Simulation summary

At the MS0 level, Ga$_{8}$P$_{4}$As$_{3}$Sb (No. 156) shows a median optical excitation energy of 4.385 eV.
At the HSE06+D3 level, C$_{4}$H$_{20}$Cl$_{6}$Ir$_{2}$O$_{6}$ (No. 2) (under uniaxial strain of -3% in the [100] direction) shows a calculated band-gap energy of 3.70 eV.
At the PBEsol level, Sr$_{2}$MgPd$_{4}$Sb$_{3}$ (No. 115) shows a formation energy of -0.81 eV/atom.
According to PBEsol, Pt2PdMn3 (P3m1) (spins alternating (11-20) planes) has a theoretical density of 13.25 g/cm³ and a nearest-neighbor distance averaged over all atoms of 2.533 angstrom.
According to AM05, LuLiSSe (No. 12) has a m$_{e}$* of 0.56 m_e.
According to PBEsol, VCu (No. 123) (at the lattice parameters of VRh) has a C$_{44}$ of 101.3 GPa, a Hill shear modulus of 41.98 GPa, an E$_{Hill}$ of 113.6 GPa and a Hill-averaged Poisson ratio of 0.353.
According to PBEsol, Na$_{2}$SnF$_{6}$ (sodium hexafluorostannate) (No. 162) has a compression modulus of 44 GPa.
According to PBEsol, Mn$_{2}$NiSn$_{3}$ (No. 65) has a compression modulus of 116 GPa.
According to PBE0, B2AsSb (Aem2) has a calculated direct gap E$_{g}$,dir of 2.228 eV.
At the MACE-MPA-0 (machine-learned potential) level, RbCoO$_{6}$Br (No. 149) shows a compression modulus of 61 GPa.
According to HSE06, BaCoSe$_{2}$O$_{8}$ (No. 148) (120° spiral spin structure) has a calculated band-gap energy of 3.96 eV.
At the BLYP level, Mg$_{5}$Zn (No. 38) shows a calculated band-gap energy of 0.00 eV.